DFT-r2SCAN predicts that SrNbNO2 in P4mm (+4.5% shear strain between [100] and [001]) has a nearest-neighbor distance averaged over all atoms of 2.043 Å, a minimum distance from N to its nearest neighbors of 1.799 Å and a longest N–X distance (X = first-shell neighbor) of 1.799 Å.
DFT-r2SCAN predicts that RuNiGaSi in Pmmm (on the lattice of RuNiGaAl) has a nearest-neighbor distance averaged over all atoms of 2.537 Å and an average of the 8 shortest interatomic distances from the Si site of 2.541 Å.
DFT-r2SCAN gives beta-cristobalite silicon dioxide in I4̄2d, tetragonal (uniaxial strain ∥ [110]: +2%, transverse dimensions constant) a nearest-neighbor distance averaged over all atoms of 1.613 Å, a minimum distance from Si to its nearest neighbors of 1.613 Å and a longest Si–X distance (X = first-shell neighbor) of 1.613 Å.
DFT-r2SCAN predicts that IrCsTe₂ in R3̄m, rhombohedral (uniaxial strain ∥ [0001]: +2.25%, transverse dimensions constant) has a nearest-neighbor distance averaged over all atoms of 2.991 Å, a minimum distance from Ir to its nearest neighbors of 2.718 Å and a longest Ir–X distance (X = first-shell neighbor) of 2.718 Å.
DFT-r2SCAN gives YLa₃S₆ in P3m1, trigonal (-1.5% equibiaxial strain in (112̄0), other strain components zero) a nearest-neighbor distance averaged over all atoms of 2.808 Å, a minimum distance from S to its nearest neighbors of 2.699 Å and a longest S–X distance (X = first-shell neighbor) of 3.674 Å.
DFT-HSE06 gives Ag₄Rb₃KSe₄ in I4mm, tetragonal ([001]–[110] shear strain: +5.4%) a nearest-neighbor distance averaged over all atoms of 2.999 Å, a minimum distance from K to its nearest neighbors of 3.360 Å and a longest K–X distance (X = first-shell neighbor) of 3.481 Å.
DFT-r2SCAN predicts that Ag₂P₂O₇ in C2/m, monoclinic ([001]–[010] shear strain: +1.12%) has a nearest-neighbor distance averaged over all atoms of 1.637 Å, a minimum distance from O to its nearest neighbors of 1.510 Å and a longest O–X distance (X = first-shell neighbor) of 1.583 Å.
DFT-r2SCAN predicts that Cu₂AuBa₂ in R3̄m, rhombohedral (constrained to the Ba₂RhCu₂ lattice) has a nearest-neighbor distance averaged over all atoms of 2.783 Å and an average of the 6 shortest interatomic distances from the Au site of 2.556 Å.
DFT-HSE06 predicts that Pb₆S₃SeTe₂ in C2/m, monoclinic ([010]–[100] shear strain: +5.4%) has a nearest-neighbor distance averaged over all atoms of 2.970 Å, a minimum distance from Te to its nearest neighbors of 3.139 Å and a longest Te–X distance (X = first-shell neighbor) of 3.312 Å.
DFT-PBEsol predicts that AuAs in P2₁/m, monoclinic (constrained to the AuSb lattice) has a nearest-neighbor distance averaged over all atoms of 2.572 Å and an average of the 6 shortest interatomic distances from the As site of 2.927 Å.
DFT-r2SCAN predicts that Sc₂HgSe₂Te₂ in C2, monoclinic (+3% equibiaxial strain in (001), other strain components zero) has a nearest-neighbor distance averaged over all atoms of 2.671 Å, a minimum distance from Te to its nearest neighbors of 2.806 Å and a longest Te–X distance (X = first-shell neighbor) of 2.834 Å.
DFT-r2SCAN gives molybdenum diphosphide in Cmc2₁, orthorhombic ([001]–[010] shear strain: +2.25%) a nearest-neighbor distance averaged over all atoms of 2.267 Å, a minimum distance from Mo to its nearest neighbors of 2.475 Å and a longest Mo–X distance (X = first-shell neighbor) of 2.532 Å.
DFT-r2SCAN gives Nb₂Sc₅O₁₂ in C2/m, monoclinic (-1.5% equibiaxial strain in (100), other strain components zero) a nearest-neighbor distance averaged over all atoms of 2.032 Å, a minimum distance from Sc to its nearest neighbors of 2.030 Å and a longest Sc–X distance (X = first-shell neighbor) of 2.358 Å.
DFT-r2SCAN gives Mo₂ScInO₈ in P3̄m1, trigonal (constrained to the InAlMo₂O₈ lattice) a nearest-neighbor distance averaged over all atoms of 1.860 Å and an average of the 6 shortest interatomic distances from the Sc site of 2.048 Å.
DFT-r2SCAN gives Cu₄CaP₂ in R3̄m, rhombohedral (constrained to the CaCu₄As₂ lattice) a nearest-neighbor distance averaged over all atoms of 2.456 Å and an average of the 4 shortest interatomic distances from the P site of 2.383 Å.
DFT-r2SCAN gives LuTaO4 in I41/a (on the lattice of LuVO4) a nearest-neighbor distance averaged over all atoms of 1.925 Å and an average of the 4 shortest interatomic distances from the Ta site of 1.867 Å.
DFT-r2SCAN predicts that silver copper sulfide in P6₃/mmc, hexagonal (constrained to the NaCuS lattice) has a nearest-neighbor distance averaged over all atoms of 2.507 Å and an average of the 12 shortest interatomic distances from the Ag site of 3.021 Å.
DFT-PBEsol gives SrMn2P2 in P-3m1 (on the lattice of CaMn2P2) a nearest-neighbor distance averaged over all atoms of 2.322 Å and an average of the 6 shortest interatomic distances from the Sr site of 2.897 Å.
DFT-r2SCAN predicts that Zn₂HfMg in Fm3̄m, cubic (constrained to the MgTiZn₂ lattice) has a nearest-neighbor distance averaged over all atoms of 2.742 Å and an average of the 8 shortest interatomic distances from the Hf site of 2.742 Å.
DFT-r2SCAN predicts that Sr2Ca2SbBiO in I4mm (+2% uniaxial strain along [001], other dimensions held) has a nearest-neighbor distance averaged over all atoms of 2.809 Å, a minimum distance from Sb to its nearest neighbors of 3.318 Å and a longest Sb–X distance (X = first-shell neighbor) of 3.468 Å.
DFT-PBEsol predicts that Zn₂CdMgO₄ in Cmmm, orthorhombic ([010]–[001] shear strain: +0.75%) has a nearest-neighbor distance averaged over all atoms of 2.134 Å, a minimum distance from Mg to its nearest neighbors of 2.092 Å and a longest Mg–X distance (X = first-shell neighbor) of 2.092 Å.
DFT-HSE06 predicts that RbCs₂I₃ in P3̄m1, trigonal (constrained to the Cs₂RbBr₃ lattice) has a nearest-neighbor distance averaged over all atoms of 3.590 Å and an average of the 6 shortest interatomic distances from the I site of 3.615 Å.
DFT-r2SCAN gives half-Heusler TiPtGe in F-43m (+1.5% uniaxial strain along [110], other dimensions held) a nearest-neighbor distance averaged over all atoms of 2.581 Å, a minimum distance from Ge to its nearest neighbors of 2.581 Å and a longest Ge–X distance (X = first-shell neighbor) of 2.595 Å.
DFT-r2SCAN gives CuAlGaS3Br in Cm (+4.5% shear strain between [001] and [010]) a nearest-neighbor distance averaged over all atoms of 2.263 Å, a minimum distance from Al to its nearest neighbors of 2.254 Å and a longest Al–X distance (X = first-shell neighbor) of 2.300 Å.